transition-state theory on optB88-vdW//r2SCAN+rVV10 (no better than guessing on published processes) predicts that the initial uptake of MoOF4 with no inhibitor on bare Ru(0001) surface relative to amorphous SiO2 with 4.1 OH nm⁻² (precursor gas at 10 Pa) (remark: r2SCAN+rVV10 missed its lab check on sticking probabilities; first steps on ideal surfaces, not a film's selectivity; one patch of a glass that a learned potential made; the limits are for a further step that takes 1 s or no time; the slab has a lower form; this approach missed its lab check on selectivity; uptake on Ru(0001) may be too high) has a lower bound on log10(r_uptake on Ru(0001) / r_uptake on SiO2) at 400 °C of -1.4, a lower bound on log10(r_uptake on Ru(0001) / r_uptake on SiO2) at 550 °C of -3.3, a log10(uptake rate on Ru(0001) / uptake rate on SiO2) at 400 °C, upper limit of 0.8 and a log10(uptake rate on Ru(0001) / uptake rate on SiO2) at 550 °C, upper limit of 1.5.